diffusion of the pair of substitutional As and a vacancy on Si sites along the Σ5 (001) twist grain boundary in diamond-cubic Si (charge 0) was studied in PBEsol (remark: not checked against measurements), where its energy change on moving the defect from bulk silicon to its segregation site (negative if trapped) equals -1.75 eV.

Within r2SCAN, an O atom (bonded to 2 In and 1 Zn; 2.91 Å from the defect) at an O vacancy (charge 0; the missing O was bonded to 3 In and 1 Zn; nearest metals Zn at 1.8 Å, In at 1.8 Å, In at 2.5 Å, In at 2.7 Å and Zn at 3.8 Å) in a-InZnO (In:Zn = 2:1) (remark: such values missed their lab check; a learned potential made the glass) is found to have a ¹⁷O NMR quadrupolar coupling parameter C_Q of 5.45 MHz and an asymmetry parameter of the nuclear quadrupole interaction of 0.80.

Vacancy-mediated tin diffusion in Pd₂Si in P6̄2m, No. 189 (at a Pd lattice site with a paired Pd vacancy, rich limits bounded by the pure elements or by spontaneously forming vacancies, no competing compounds included) was studied in PBEsol on r²SCAN geometries (remark: the same calculation in r2SCAN missed its lab check; an upper bound; diffusion in real samples may be far faster), where its Pd-rich activation energy for diffusion via equilibrium vacancies equals 2.84 eV and its Si-rich activation energy for diffusion via equilibrium vacancies equals 1.70 eV.

Within RPBE, a Ge adatom on Ta(100) (remark: not checked against measurements) is found to have an atomic adsorption energy with respect to the isolated atom (negative means binding) of -5.415 eV.

the gas-phase dissociative ionization e⁻ + IrCp(CO)(thf) → Ir(CO)(thf) + Cp⁺ + 2 e⁻ (thf: tetrahydrofuran) was studied in B2GP-PLYP-D3(BJ)//ωB97X-D3(BJ) (remark: not checked against measurements), where its thermodynamic threshold energy at 0 K equals 11.23 eV.

Within r2SCAN, a Zn atom (bonded to 3 O and 1 H; to 4 O without the defect; 1.75 Å from the defect) at interstitial H (charge -1; as H on metal; nearest metals Zn at 1.7 Å, Zn at 1.7 Å, Zn at 1.7 Å, Zn at 3.3 Å and Zn at 3.4 Å) in amorphous In-Zn oxide (In:Zn = 1:5) (remark: such values missed their lab check; a learned potential made the glass; usually not the lowest form at this charge; the sign means little, as η is near 1) is found to have a ⁶⁷Zn quadrupole coupling constant (C_Q) of -19.2 MHz and an asymmetry parameter of the nuclear quadrupole interaction of 0.94.

Within r²SCAN-D4/SMD//B3LYP-D4, the wet-etch step in which aqueous F⁻ breaks the Si-Br bond of Si(SiH₃)₃-Br (a model cluster for silicon previously etched with a halogen) (6 additional explicit H₂O, etchant at 1 mol L⁻¹, associative reaction path) (remark: this method missed its lab check) is found to have a ΔG of the reactant complex vs. separated reactants (25 °C) of 25.4 kJ mol⁻¹, a G_rel of the intermediate (adduct, 25 °C, separated reactants as reference) of -22.9 kJ mol⁻¹ and a Gibbs free energy of the product complex relative to the separated reactants at 25 °C of -39.9 kJ mol⁻¹.

Within r²SCAN on r²SCAN+rVV10 geometries, a surface O atom (bonded to N of the adsorbate; 1.7 Å above the adsorbate-free surface's top heavy atom) beside reacted NF3 (split into NO (with O from the slab, on O) and 3 × F (on In)) on (111)-oriented bixbyite In₂O₃ with a bare surface (coverage 0.56 × 10¹⁴ cm⁻²) (remark: other products may be lower) is found to have a Bader charge on O in the ground state of -0.52 e.

the gas-phase reaction LaCp2(OH) → LaCp2 + OH was studied in a collision-limit estimate on r²SCAN-D4//PBE0-D3(BJ) (remark: not checked against measurements), where its upper-limit estimate of log10(k_∞ / s⁻¹) at T = 200 °C equals -38.0, its upper-limit estimate of log10(k_∞ / s⁻¹) at T = 300 °C equals -28.3 and its upper-limit estimate of log10(k_∞ / s⁻¹) at T = 400 °C equals -21.5.

Within TASK on r²SCAN+rVV10 geometries, HfS2 (P-3m1) with P on 2.08% of the S sites (6.2×10²⁰ cm⁻³) (bulk layered material, ordered neutral dopants, lattice constants fixed at pristine r2SCAN+rVV10 values, SOC neglected) (remark: not checked against measurements) is found to have a host-core-aligned shift of the conduction band minimum (CBM) with doping of 0.020 eV, a Bloch character retained by the conduction band edge of 99 %, a P contribution to the conduction band minimum of 0.3 % and a CBM spin splitting (minority − majority) of 0.010 eV.

Within DD-RSH-CAM, interstitial boron (Bᵢ) in zincblende GaP in F4̄3m, No. 216 (remark: a lower state may be missing; a further charge may be stable; this method missed its lab check) is found to have a q_min (lowest stable charge state) of -1 e.

Within r2SCAN, a Ga atom (bonded to 4 O; 2.61 Å from the defect) at interstitial H (charge -1; as a hydroxyl; nearest metals Ga at 2.4 Å, Ga at 2.6 Å, In at 2.7 Å, Ga at 2.9 Å and In at 2.9 Å) in a-InGaO (In:Ga = 1:2) (remark: such values missed their lab check; a learned potential made the glass; metals trap two of the electrons, and in HSE06 such forms are almost never as stable as charge +1; includes a lasting rearrangement of the glass) is found to have a C_Q(⁷¹Ga) of 20.6 MHz and an asymmetry parameter of the nuclear quadrupole interaction of 0.46.

Within r²SCAN with semicore states, a Zn atom (bonded to 4 O at 1.92 to 2.08 Å) in amorphous In-Ga-Zn-O (In:Ga:Zn = 1:1:4) (non-defective cell, melt-quench realization 6) (remark: such values missed their lab check; a learned potential made the glass) is found to have a ⁶⁷Zn quadrupole coupling constant (C_Q) of 21.0 MHz.

Within binary-encounter-Bethe (BEB) theory on G0W0 levels//ωB97X-D3(BJ), gaseous GeMe2F2 (name: difluorodimethylgermane) (remark: not checked against measurements) is found to have a total ionization cross section at an incident electron energy of 12 eV of 0.0285 Å², a total ionization cross section at an incident electron energy of 15 eV of 0.409 Å², a total ionization cross section at an incident electron energy of 20 eV of 2.62 Å², a total ionization cross section at an incident electron energy of 30 eV of 6.29 Å², a total ionization cross section at an incident electron energy of 50 eV of 9.72 Å² and a total ionization cross section at an incident electron energy of 70 eV of 10.8 Å².

a substitutional H on an O site in amorphous indium tungsten oxide (In/W = 14/1) (E_F = E_CBM, μ referenced to ½O₂ and ½H₂) was studied in HISS (remark: a learned potential made the glass; not checked against measurements; single trapped electrons weren't searched, and may be lower in hybrids; some of its traps are shallow in r2SCAN, and may ionise in a larger cell; at some sites another trap is over 1 eV lower), where its standard deviation of the defect formation energy across sites (q = -1) equals 0.69 eV.

Within rev-vdW-DF2, the surface reaction CH₃CH(CH₃)O_ads → CH₃C(CH₃)O_ads + H_ads on single-crystal Co(0001) is found to have a breaking C-H bond distance at the TS of 1.57 Å, a TS imaginary mode frequency with a frozen slab (absolute value) of 888 1/cm, a net Bader charge on the adsorbate in the activated complex of -0.58 e and a change in forward activation energy on including zero-point energy of -0.20 eV.

Within r²SCAN on HSE06 geometries, Cl on C's site next to vanadium (V, which isn't a vacancy) on Si's site in 4H-SiC in P63mc (4H polytype, charge 0, spin 1, on the quasi-cubic site of C and the quasi-cubic site of Si, about Cs symmetry, nucleus: C with 4 Si at 1.87 to 1.89 Å, 4.04 Å from the atom with the most spin, mean of 4 alike) is found to have a local spin population from Voronoi analysis of 0.007 electrons.

Within transition-state theory with Eckart tunneling on CCSD(T)//ωB97X-D3(BJ), HfF₄ + SiCl₃ → HfF₃ + SiCl₃F (abstraction, gas phase) (remark: not checked against measurements; part of the path wasn't followed, so the barrier may be higher; strong spin-orbit coupling is left out; its basis overbinds saddles with such heavy atoms, so the barrier is probably too low) is found to have a log10 of the bimolecular rate constant in cm³/(molecule·s) at 100 °C (high-pressure limit) of -17.9, a log10 of the bimolecular rate constant in cm³/(molecule·s) at 200 °C (high-pressure limit) of -17.2, a log10 of the bimolecular rate constant in cm³/(molecule·s) at 300 °C (high-pressure limit) of -16.7 and a log10 of the bimolecular rate constant in cm³/(molecule·s) at 400 °C (high-pressure limit) of -16.4.

Ta(CH₃)₃Cl₂(ads) → Ta(CH₃)₂Cl₂(ads) + CH₃(ads) on Al₃Ta(110) (Al termination, H precoverage 17.2 nm⁻²) (1.4 nm² surface supercell) was studied in RPBE//rev-vdW-DF2 (remark: the surface itself rearranges; the layer rearranges into a higher form than its reference, and a lower one may exist; the search may have missed a lower arrangement of the layer; may include a further rebuilding of the surface; any barrier to entering the layer is left out; only an estimate, as no saddle converged; DFT didn't follow the whole path), where its E_TS − E(gas-phase reactant) equals 1.79 eV.

Within r²SCAN+rVV10, W at the Mo(110)/bilayer graphene coincidence interface (a single solute atom per 1.12 nm², 16:22 in-plane cell ratio, misoriented by 6.2°, graphene strained -0.1%/-2.6%) (remark: the same calculation in r2SCAN missed its lab check; an idealized interface, with no sites tried inside the graphene) is found to have a change in work of separation per solute atom (Rice-Wang model, solute left on the graphene surface, negative for embrittlement) of 7.79 eV and a change in the ideal work of separation per unit area, solute on the graphene side of the fracture of 1.12 J m⁻².

Within HSE06, the complex formed by oxygen-site fluorine and lanthanum-site germanium (FO–GeLa) in hexagonal La₂O₃ in P3̄m1, No. 164 (charge +1, spin 1/2, on the O site with 6 La at a mean 2.73 Å, about Cs symmetry, nucleus: La with 7 O at 2.36 to 2.78 Å, 3.92 Å from the atom with the most spin, mean of 2 alike) (remark: this charge is never the stable one) is found to have a local spin population from Voronoi analysis of 0.005 electrons, a d-projected spin magnetization within the atom's PAW sphere of 0.002 electrons and a f-projected spin magnetization within the atom's PAW sphere of 0.001 electrons.

Within r²SCAN+rVV10, a substrate-free ZrO₂ film with a thickness of 6 cation layers, cut parallel to the (001) plane of the polar Pca21 crystal (P along c, 1×2 supercell, 2 × (OH⁻ on the P+ face, H⁺ on the P− face), 1 Y_Zr and 1 H_i per 53 Å² cell, dopants in the surface cation layer of the P− face) (remark: not checked against measurements; sensitive to the arrangement of H; the k-mesh can miss a band edge) is found to have an ionization energy (IE) of the surface toward which the polarization points of 6.68 eV, a VBM depth below the vacuum level of the negative polar face of 5.76 eV, a χ (P⁺ surface) of 2.66 eV, an EA (negative polar face) of 1.74 eV and a calculated band gap E_g (counting any surface states) of 4.02 eV.

Within r²SCAN on r²SCAN+rVV10 geometries, a surface Mo atom (bonded to 10 Mo, and to O of the adsorbate; 0.1 Å above the adsorbate-free surface's top heavy atom; one of 2 alike) beside intact adsorbed HCHO on bare Mo(110) slab (coverage 0.89 × 10¹⁴ cm⁻²) is found to have a Bader charge on Mo in the ground state of 0.23 e, a Mo Bader charge (core-hole state, incl. hole charge) of -0.20 e and a peak-to-peak variation of the initial-state molybdenum 3d5/2 shift among like atoms of 0.12 eV.

Within r²SCAN on r²SCAN+rVV10 geometries, a surface Ni atom (bonded to 6 Si, and to Ti of the adsorbate; 1.5 Å below the adsorbate-free surface's top heavy atom; one of 2 alike) beside intact adsorbed TiI4 on clean NiSi(010) slab (Miller indices referred to the Pnma cell with b shortest) (coverage 0.89 × 10¹⁴ cm⁻²) (remark: the thin slab distorts; the surface is metastable, as it has a lower form; partly dissociated, with a bond stretched by over 18%; at best metastable, as a reacted form is lower) is found to have a Bader charge on Ni in the ground state of -0.45 e, a Ni Bader charge (core-hole state, incl. hole charge) of -0.06 e and a peak-to-peak variation of the initial-state nickel 2p3/2 shift among like atoms of 0.12 eV.